Simulation summary

[LDA] Ca2Ir4ZnGa3 [P-4m2], neutral Zn on the Ca site, 30-atom simulation cell, with respect to the elemental phases (remark: doubtful: it includes the strain energy of another functional's geometry): formation energy = 3.1 eV
[HSE] Hf4C3N, (110) slab, approximately 11 Å thick, {100} in cubic notation, with germanium replacing the outermost carbon: calculated band gap = 0.0 eV
[AM05] CsKCd2P2 [C2/m]: hole mass (harmonic mean over directions) = 0.087 m_e
[HISS] Zn2NI(100) slab [Pnma], 9.5 Å thin film: electron affinity = 3.9 eV
[HSE] La6PS5 [C2/m], (010) surface, 6.2 Å film (remark: doubtful: it includes the strain energy of another functional's geometry): surface energy = 0.9 J/m²
[GGA-PBEsol] FeCr2S4 [C2/m], (010) surface, 7.8 Å film (remark: doubtful): mean distance to the nearest neighbour = 2.172 Å, distance between the film's outermost nuclei = 6.853 Å, shortest distance between two atoms = 2.074 Å
[PET-OMat-S (machine-learned potential)] Ru2Ni3Al5 [Cmmm] (remark: without LO-TO splitting): highest zone-center phonon frequency = 385 cm⁻¹
[r²SCAN] Pt5Zn2Al(100) slab [Pbam], 10.8 Å thin film: surface energy = 1.9 J/m²
[r²SCAN+D3(BJ)+SOC] La5Ag4(010) slab [C2/m], 6.0 Å thin film: work function = 3.0 eV
[HSE] NiCdF6 [R-3], Ag on the Cd site, 1 of 4 replaced: calculated gap between filled and empty levels = 1.272 eV, net spin moment of the cell = 1 μB, largest spin moment on one atom = 0.704 μB
[r²SCAN+rVV10] ZrTi2Sn2S10 [P3m1], neutral S vacancy (site 7 of 10), 45-atom cell, from the pure elements: formation energy = 2.0 eV
[r²SCAN+SOC] AgCu5(010) slab [Cmmm], 21.9 Å thin film (remark: doubtful): density of states within about 0.2 eV of the Fermi level = 0.248 states/eV per atom
[PET-MAD-S 1.6 (machine-learned potential)] Ta3W5 [Im-3m]: shear modulus (Hill average) = 81.77 GPa, Young's modulus (Hill average) = 215.5 GPa, elastic constant C11 = 299.8 GPa, elastic constant C12 = 145.6 GPa, elastic constant C44 = 85.05 GPa, highest zone-centre vibration of the computed cell = 181.4 cm⁻¹
[r²SCAN] HfV8Mo3 [P3m1], Ta on the vanadium site (site 4 of 4), 1 of 24 replaced: substitution energy = 0.6 eV
[r²SCAN] D022 TaAl3 [I4/mmm], Ru substituting for Al (site 1 of 2), 1 in 27: density of states within about 0.4 eV of the Fermi level = 0.306 states/eV per atom
[HSE] Y2FeGa6(111) slab [Fm-3m], 14.8 Å thin film: net magnetic moment = 0.3 μB per atom